Calculated properties

[evGW0@r²SCAN] SrGaSiH in P3m1, +2.4% biaxial strain in the (10-10) plane, other dimensions held: calculated bandgap energy = 1.07 eV
[N12-SX] CdZn6Te7 in R3m, #160: calculated bandgap energy = 1.91 eV
[revPBE0] C4H5ClN2O4 in P21/c, at 1.5 GPa: calculated bandgap energy = 5.56 eV
[HSE06] IrCo3 in Imm2, #44, (001) in-plane biaxial strain of -1.6%: calculated bandgap energy = 0.00 eV